DFT results

DFT (PBEsol) gives CdMnZnS<sub>3</sub> [Imm2] (remark: not the ground state) a formation energy of -0.61 eV per atom. MACE-MPA-0 (machine-learned potential) predicts that WNiAl2 [Fm-3m] has a formation energy of -0.03 eV per atom. SevenNet-l3i5 (machine-learned potential) predicts that Ga6PAs5 [P3m1] has a formation energy of -0.36 eV per atom. RPBE+D3 predicts that ordered GaSe<sub>0.125</sub>S<sub>0.875</sub> [P3m1] (remark: doubtful: it includes the strain energy of another functional's geometry) has a formation energy of -0.71 eV per atom.